Calculated properties

With HISS, we obtain for N-decorated O vacancy near the interface of amorphous Al2O3 on amorphous InGaZnO4 (6.4 Å into the amorphous InGaZnO4 from interface 1) (remark: one site in one model; a metastable level in HSE06; the same calculation in HSE06 missed its lab check) a transition level above valence band of amorphous InGaZnO4 (0/-1) of 2.13 eV.

Calculations on oxygen vacancy near the a-SiO2/a-InGaZnO4 interface (6.4 Å into the amorphous InGaZnO4 from interface 1) with DFT-r2SCAN (remark: one site in one model; one charge is only metastable; the glass itself may hold the carrier; a nearby site is lower; a lower state of another sort isn't counted; a lower structure may be missing; the same calculation in HSE06 missed its lab check) yield a transition level above valence band of amorphous InGaZnO4 (+2/+1) of 2.09 eV and a transition level above valence band of amorphous InGaZnO4 (+2/0) of 1.70 eV.